Q: What does r2SCAN give for Al4NiEr (Cmcm)?
A: The states at the Fermi level per eV per atom of its element (Er 5d) is 0.50, the states at the Fermi level per eV per atom of its element (Ni 3d) is 0.26 and the states at the Fermi level per eV per atom of its element (Al 3p) is 0.21.

Q: What does r2SCAN give for Sc5Ru4Ga (P4/mmm)?
A: The states at the Fermi level per eV per atom of its element (Sc 3d) is 0.45, the states at the Fermi level per eV per atom of its element (Ru 4d) is 0.42, the states at the Fermi level per eV per atom of its element (Ga 4s) is 0.032 and the states at the Fermi level per eV per atom of its element (Ga 4p) is 0.43.

Q: What does r2SCAN give for Pd4YCaGe2 (P-6m2)?
A: The states at the Fermi level per eV per atom of its element (Ca 3d) is 0.27, the states at the Fermi level per eV per atom of its element (Y 4d) is 0.54, the states at the Fermi level per eV per atom of its element (Pd 4d) is 0.23, the states at the Fermi level per eV per atom of its element (Ge 4s) is 0.034 and the states at the Fermi level per eV per atom of its element (Ge 4p) is 0.71.

Task: estimate the r2SCAN result for Ga2Mg2La (I4/mmm).
Answer: states at the Fermi level per eV per atom of its element (La 5d) 0.71, states at the Fermi level per eV per atom of its element (La 4f) 0.061, states at the Fermi level per eV per atom of its element (Ga 4s) 0.015 and states at the Fermi level per eV per atom of its element (Ga 4p) 0.33

Q: What does r2SCAN give for LaNiPdZn (R3m)?
A: The states at the Fermi level per eV per atom of its element (La 5d) is 0.60, the states at the Fermi level per eV per atom of its element (La 4f) is 0.066, the states at the Fermi level per eV per atom of its element (Ni 3d) is 0.44, the states at the Fermi level per eV per atom of its element (Pd 4d) is 0.15 and the states at the Fermi level per eV per atom of its element (Zn 3d) is 0.015.

Q: What does r2SCAN give for Mn5P4 (I4/m)?
A: The states at the Fermi level per eV per atom of its element (Mn 3d) is 0.72 and the states at the Fermi level per eV per atom of its element (P 3p) is 0.27.

Task: estimate the r2SCAN+rVV10 result for Ac2Rh (R-3m).
Answer: states at the Fermi level per eV per atom of its element (Ac 6d) 0.81, states at the Fermi level per eV per atom of its element (Ac 5f) 0.11 and states at the Fermi level per eV per atom of its element (Rh 4d) 0.096

Task: estimate the r2SCAN result for Pd5NiFe6 (Immm).
Answer: states at the Fermi level per eV per atom of its element (Fe 3d) 0.72, states at the Fermi level per eV per atom of its element (Ni 3d) 0.35 and states at the Fermi level per eV per atom of its element (Pd 4d) 0.17

Q: What does r2SCAN give for GaAg3La2 (Pmm2)?
A: The states at the Fermi level per eV per atom of its element (La 5d) is 1.01, the states at the Fermi level per eV per atom of its element (La 4f) is 0.12, the states at the Fermi level per eV per atom of its element (Ag 4d) is 0.046, the states at the Fermi level per eV per atom of its element (Ga 4s) is 0.047 and the states at the Fermi level per eV per atom of its element (Ga 4p) is 0.61.

Q: What does r2SCAN give for SnInAg5 (P4/mmm)?
A: The states at the Fermi level per eV per atom of its element (Ag 4d) is 0.062, the states at the Fermi level per eV per atom of its element (In 5s) is 0.11, the states at the Fermi level per eV per atom of its element (In 5p) is 0.65, the states at the Fermi level per eV per atom of its element (Sn 5s) is 0.066 and the states at the Fermi level per eV per atom of its element (Sn 5p) is 0.70.

Q: What does r2SCAN give for Mn6Cu4Sr8O15S4 (C2/m)?
A: The states at the Fermi level per eV per atom of its element (Sr 4d) is 0.008, the states at the Fermi level per eV per atom of its element (Cu 3d) is 0.003, the states at the Fermi level per eV per atom of its element (Mn 3d) is 0.19, the states at the Fermi level per eV per atom of its element (O 2p) is 0.051 and the states at the Fermi level per eV per atom of its element (S 3p) is 0.004.

Q: What does r2SCAN+rVV10 give for Ca2LaRu (Cmcm)?
A: The states at the Fermi level per eV per atom of its element (Ca 3d) is 0.45, the states at the Fermi level per eV per atom of its element (La 5d) is 0.65, the states at the Fermi level per eV per atom of its element (La 4f) is 0.051 and the states at the Fermi level per eV per atom of its element (Ru 4d) is 0.39.

Q: What does r2SCAN give for InMoZr6 (R-3)?
A: The states at the Fermi level per eV per atom of its element (Zr 4d) is 0.98, the states at the Fermi level per eV per atom of its element (Mo 4d) is 0.79, the states at the Fermi level per eV per atom of its element (In 5s) is 0.028 and the states at the Fermi level per eV per atom of its element (In 5p) is 0.22.

Task: estimate the r2SCAN+rVV10 result for FeMnY2Cl2 (P3m1).
Answer: states at the Fermi level per eV per atom of its element (Y 4d) 0.15, states at the Fermi level per eV per atom of its element (Mn 3d) 0.48, states at the Fermi level per eV per atom of its element (Fe 3d) 0.50 and states at the Fermi level per eV per atom of its element (Cl 3p) 0.008

Task: estimate the r2SCAN result for Co12Zr2P7 (P-6).
Answer: states at the Fermi level per eV per atom of its element (Zr 4d) 0.40, states at the Fermi level per eV per atom of its element (Co 3d) 0.42 and states at the Fermi level per eV per atom of its element (P 3p) 0.13

Q: What does r2SCAN give for Cu4Zn8In (I4/mmm)?
A: The states at the Fermi level per eV per atom of its element (Cu 3d) is 0.070, the states at the Fermi level per eV per atom of its element (Zn 3d) is 0.007, the states at the Fermi level per eV per atom of its element (In 5s) is 0.23 and the states at the Fermi level per eV per atom of its element (In 5p) is 0.18.

Q: What does r2SCAN+U give for Sr3YMn2O8 (Amm2)?
A: The states at the Fermi level per eV per atom of its element (Sr 4d) is 0.003, the states at the Fermi level per eV per atom of its element (Y 4d) is 0.006, the states at the Fermi level per eV per atom of its element (Mn 3d) is 0.19 and the states at the Fermi level per eV per atom of its element (O 2p) is 0.033.

Q: What does r2SCAN give for Pb3Zr5Se (P6_3/mcm)?
A: The states at the Fermi level per eV per atom of its element (Zr 4d) is 0.57, the states at the Fermi level per eV per atom of its element (Pb 6s) is 0.002, the states at the Fermi level per eV per atom of its element (Pb 6p) is 0.050 and the states at the Fermi level per eV per atom of its element (Se 4p) is 0.037.

Q: What does r2SCAN give for Ag2Mg4Y (P4_2/mnm)?
A: The states at the Fermi level per eV per atom of its element (Y 4d) is 1.54 and the states at the Fermi level per eV per atom of its element (Ag 4d) is 0.032.

Task: estimate the r2SCAN result for Y3Zn2 (P4/mmm).
Answer: states at the Fermi level per eV per atom of its element (Y 4d) 1.30 and states at the Fermi level per eV per atom of its element (Zn 3d) 0.022

Task: estimate the r2SCAN result for Pd3Rh3Hf2 (Pmmm).
Answer: states at the Fermi level per eV per atom of its element (Hf 5d) 0.31, states at the Fermi level per eV per atom of its element (Rh 4d) 1.06 and states at the Fermi level per eV per atom of its element (Pd 4d) 0.52

Q: What does r2SCAN give for SnCrAuSe3 (Cmcm)?
A: The states at the Fermi level per eV per atom of its element (Au 5d) is 0.14, the states at the Fermi level per eV per atom of its element (Cr 3d) is 0.37, the states at the Fermi level per eV per atom of its element (Sn 5s) is 0.13, the states at the Fermi level per eV per atom of its element (Sn 5p) is 0.085 and the states at the Fermi level per eV per atom of its element (Se 4p) is 0.18.

Task: estimate the r2SCAN result for BaRhCuSb2 (P4/nmm).
Answer: states at the Fermi level per eV per atom of its element (Ba 5d) 0.28, states at the Fermi level per eV per atom of its element (Rh 4d) 0.63, states at the Fermi level per eV per atom of its element (Cu 3d) 0.13, states at the Fermi level per eV per atom of its element (Sb 5s) 0.057 and states at the Fermi level per eV per atom of its element (Sb 5p) 0.46

Task: estimate the r2SCAN result for FeCoRh4 (P4/mmm).
Answer: states at the Fermi level per eV per atom of its element (Fe 3d) 0.55, states at the Fermi level per eV per atom of its element (Co 3d) 0.87 and states at the Fermi level per eV per atom of its element (Rh 4d) 1.22